{"compound": "monoclinic TiZr2S2Se4", "space_group": "No. 12", "method": "r2SCAN+D3(BJ)", "calculated smallest direct gap [eV]": 0.451}
{"compound": "SrAlGaSe4", "space_group": "Ama2", "method": "DD-RSH-CAM", "calculated smallest direct gap [eV]": 4.200}
{"compound": "trigonal GaAl2AsSb2", "space_group": "No. 156", "method": "B3LYP", "calculated smallest direct gap [eV]": 0.746}
{"compound": "LiBa4CuC2O10", "space_group": "I-42m", "method": "r2SCAN0", "calculated smallest direct gap [eV]": 4.433}